With PBE, we obtain for Zn6SeSTe4 (P3) a m_e* of 0.10 mₑ.
With PBE, we obtain for In2GaAlO6 (R3) (uniaxially strained by +2.4% along [1-100]) (remark: doubtful) a hole eff. mass (directional harmonic avg.) of 2.764 mₑ.
With GFN1-xTB (tight binding), we obtain for 4H-SiC (P63mc) (-1.6% biaxial strain in the (11-20) plane) a m_e* of 0.54 mₑ. When unstrained SiC (4H, P63mc) is measured, the electron mass is 0.36 m_e (conductivity).
Calculations on Sr2HfSnO6 (P4/mmm) (at 8 GPa) with r²SCAN yield a computed energy gap of 3.72 eV.
Calculations on Sn2Zr3CGe4 (Imm2) with PBEsol yield an atomic volume of 25.1 Å^3/atom.
With PBEsol, we obtain for InGaO3 (R-3) (uniaxially strained by -0.5% along [1-100]) an average Poisson strain of 0.186 %.
With PET-OMat-S (machine-learned potential), we obtain for Cu2Ru2AsSb (P4mm) a ΔE_f of -0.03 eV/atom.
With PBE, we obtain for Ru2CTe (Pmn21) (-1.6% equibiaxial strain in (001)) a unit-cell parameter a of 2.995 Å, a lattice parameter b of 7.356 Å, a c of 5.620 Å, a theoretical density of 9.165 g cm⁻³, an average nearest-neighbor distance of 2.153 Å and a smallest first-neighbour distance of tellurium of 2.632 Å.
Calculations on NbMoAl10 (R-3) with PET-OMat-S (machine-learned potential) yield an elastic modulus C44 of 98.42 GPa, a ν (Hill average) of 0.197, a speed of sound (longitudinal, polycrystalline) of 7.307 km/s, a v_t (polycrystal) of 4.490 km/s and a Debye temperature from elastic constants of 587.4 K.
Calculations on HgZnSSe (R3m) with PBEsol yield an atomic volume of 23.8 Å^3/atom.
Calculations on TaW7 (Cmmm) with GFN1-xTB (tight binding) yield a compression modulus of 281 GPa.
Calculations on ordered Sn0.25Si0.75 (R3m) (+1.5% equibiaxial strain in (0001)) with HSE06 yield a computed direct gap E_g,dir of 0.489 eV.
Calculations on bromide of Millon's base (R3m) with PBE+D3(BJ) yield a computed energy gap of 0.00 eV.
Calculations on a two-dimensional crystal of molybdenum ditelluride (+1% in-plane biaxial strain) with LDA (remark: without LO-TO splitting) yield a maximum zone-center phonon frequency (no LO-TO splitting) of 294 cm⁻¹.
With PET-OMAD-S (machine-learned potential), we obtain for In4Ga2PSb5 (P3m1) (remark: without LO-TO splitting) a maximum zone-center phonon frequency (no LO-TO splitting) of 319 cm⁻¹.
With LDA, we obtain for Al3As2Sb (Imm2) (+0.8% uniaxial strain along [100]) an atomic volume of 24.3 Å^3/atom.